| Crystal | Space group | Case | Method | Frequency of the lowest Γ-point optical mode (negative values denote imaginary frequencies) [cm^-1] |
|---|---|---|---|---|
| antifluorite Mg₂Sn | - | - | PBEsol | 190.5 |
| Al4 As1 Sb3 | R3m | biaxial ε∥ = +3%, (0001) plane | PET-OMat-S+D3(BJ) (machine-learned potential) | 40.96 |
| Nb1 Se2 | - | free-standing 2D crystal, in-plane strain: -2.4%, biaxial | PBE | 127.8 |
| rock-salt ZrN | Fm3̄m | +0.75% strain applied along the [001] axis | optB88-vdW | 458.2 |